Simulation summary

HSE06 hybrid DFT gives Sn3Au3K [Pmmn] (crystal structure from r²SCAN, cell edges a, b, c in order of increasing length) a vF (Fermi-surface average) of 8.39 ×10⁵ m/s.
GGA-PBEsol predicts that AlY3C [Pm-3m] (relaxed using the r2SCAN functional) (remark: its Fermi surface is small, so slight doping could change this greatly) has a vF (Fermi-surface average) of 1.79 ×10⁵ m/s.
GGA-PBEsol predicts that InAu5K3 [Imma] (r2SCAN-relaxed structure, a < c < b) has a vF (Fermi-surface average) of 5.22 ×10⁵ m/s.
r2SCAN+SOC predicts that Sn4AuNi2 [R-3m] (relaxed using the r2SCAN functional) has a vF (Fermi-surface average) of 8.73 ×10⁵ m/s.
HSE06 hybrid DFT gives Au3In2 [P-3m1] (r2SCAN structure) (remark: the lattice has imaginary phonons at 295 K in one or more functionals) a vF (Fermi-surface average) of 13.5 ×10⁵ m/s.
GGA-PBEsol predicts that PdHf2 [I4/mmm] (relaxed using the r2SCAN functional) has a vF (Fermi-surface average) of 5.31 ×10⁵ m/s.
r2SCAN+SOC gives InLa2Si2 [Pbam] (r²SCAN meta-GGA geometry, axes labelled b, a, c from longest to shortest) a vF (Fermi-surface average) of 4.40 ×10⁵ m/s.
r2SCAN meta-GGA predicts that Al6Fe [Cmcm] (relaxed using the r2SCAN functional, b the shortest axis and c the longest) has a vF (Fermi-surface average) of 4.90 ×10⁵ m/s.
r2SCAN meta-GGA gives AuBiPb2Te2S3 [Pmmn] (r2SCAN-relaxed structure, a < c < b) (remark: without dispersion, so weakly bound layers or chains may lie too far apart) a vF (Fermi-surface average) of 8.81 ×10⁵ m/s.
HSE06 hybrid DFT gives WAl5 [P6322] (relaxed using the r2SCAN functional) a vF (Fermi-surface average) of 9.22 ×10⁵ m/s.
GGA-PBEsol gives Ir2BaP2 [I4/mmm] (relaxed using the r2SCAN functional) a vF (Fermi-surface average) of 5.43 ×10⁵ m/s.
GGA-PBEsol predicts that AuLi2Ge [F-43m] (relaxed using the r2SCAN functional) has a vF (Fermi-surface average) of 10.1 ×10⁵ m/s.
r2SCAN meta-GGA gives Heusler InTiCu2 [Fm-3m] (relaxed using the r2SCAN functional) a vF (Fermi-surface average) of 5.05 ×10⁵ m/s.
HSE06 hybrid DFT predicts that Hg3La [P63/mmc] (relaxed using the r2SCAN functional) has a vF (Fermi-surface average) of 6.33 ×10⁵ m/s.
r2SCAN+SOC gives InPtLa [P-62m] (relaxed using the r2SCAN functional) a vF (Fermi-surface average) of 3.84 ×10⁵ m/s.
GGA-PBEsol gives CuHf2Si4 [Cmcm] (r²SCAN meta-GGA geometry, axes labelled b, a, c from longest to shortest) a vF (Fermi-surface average) of 5.55 ×10⁵ m/s.
r2SCAN meta-GGA predicts that Y3Tl5 [Cmcm] (r2SCAN structure, axes b < a < c) has a vF (Fermi-surface average) of 5.02 ×10⁵ m/s.
LAK gives Ga2NiY [Cmcm] (r2SCAN-relaxed structure, a < c < b) a vF (Fermi-surface average) of 5.87 ×10⁵ m/s.
HSE06 hybrid DFT predicts that ZrRuSi [P-62m] (r2SCAN structure) has a vF (Fermi-surface average) of 6.08 ×10⁵ m/s.
r2SCAN meta-GGA gives LuAgSn [P-62m] (r2SCAN structure) a vF (Fermi-surface average) of 4.93 ×10⁵ m/s.
r2SCAN+SOC gives OsTiSi [Ima2] (r²SCAN meta-GGA geometry, axes labelled b, a, c from longest to shortest) a vF (Fermi-surface average) of 2.84 ×10⁵ m/s.
LAK gives ZnPt5As [P4/mmm] (relaxed using the r2SCAN functional) a vF (Fermi-surface average) of 5.86 ×10⁵ m/s.
GGA-PBEsol gives orthorhombic RuScSi (relaxed using the r2SCAN functional, b the shortest axis and c the longest) a vF (Fermi-surface average) of 2.79 ×10⁵ m/s.
r2SCAN+SOC gives Nb5Ge3B [P63/mcm] (relaxed using the r2SCAN functional) a vF (Fermi-surface average) of 3.92 ×10⁵ m/s.